DFT results

- TiSnS3Se (space group Cm), sheet, 2 layers: r2SCAN+D3(BJ) mean distance to the nearest neighbour 2.494 Å, height between the outermost atoms 8.982 Å, mean spacing of the layers 5.946 Å
- orthorhombic Zr5FePt2(010) surface (space group Pbam), 10.3 Å thick: DFT (r2SCAN) mean distance to the nearest neighbour 2.550 Å, distance between the film's outermost nuclei 8.936 Å, shortest distance between two atoms 2.318 Å